Formula, Symmetry, Case, Theory, Result
PdSeO4, C2/c, As on Se's site, "r²SCAN, against HSE06's band edges", "min(E_T − E_V, E_C − E_T) for the deepest defect level 1.43 eV; donor depth below E_c 3.31 eV; dopant acceptor ionisation energy (E_a − E_v) 1.43 eV"
Y2HfS5, Pnma, interstitial H, "r²SCAN, against HSE06's band edges", "min(E_T − E_V, E_C − E_T) for the deepest defect level 0.50 eV; donor depth below E_c 0.50 eV; acceptor CTL w.r.t. VBM 1.55 eV"
K2TiS3, #15, interstitial hydrogen (H_i), "r²SCAN+rVV10, against HSE06's band edges", "min(E_T − E_V, E_C − E_T) for the deepest defect level 0.69 eV; interstitial hydrogen donor depth E_C − E_D 0.69 eV"
ordered Sr2NI0.5Cl0.5, #166, substitutional carbon impurity at the nitrogen site (CN), "r²SCAN+rVV10, against HSE06's band edges", "min(E_T − E_V, E_C − E_T) for the deepest defect level 0.95 eV; donor depth below E_c 1.92 eV; acceptor CTL w.r.t. VBM 1.96 eV; classical capture barrier 0.68 eV"
Pb2O(SeO4), C2/m, interstitial H, "r²SCAN, against HSE06's band edges", "min(E_T − E_V, E_C − E_T) for the deepest defect level 1.15 eV; interstitial hydrogen donor depth E_C − E_D 1.15 eV"
CdZn3Se4, P-43m, Li on Zn's site, "r²SCAN, against HSE06's band edges", "min(E_T − E_V, E_C − E_T) for the deepest defect level 0.15 eV; acceptor transition level of the dopant relative to the valence-band maximum 0.15 eV"
β-CsBiS2, P21/c, P on S's site, "r²SCAN+rVV10, against HSE06's band edges", "min(E_T − E_V, E_C − E_T) for the deepest defect level 1.10 eV; donor depth below E_c 1.10 eV; dopant acceptor ionisation energy (E_a − E_v) 1.24 eV"
Pd3P2S8, P-3m1, interstitial H, "r²SCAN+rVV10, against HSE06's band edges", "min(E_T − E_V, E_C − E_T) for the deepest defect level 0.79 eV; donor depth below E_c 0.79 eV; acceptor level of interstitial hydrogen above the valence-band maximum 1.81 eV"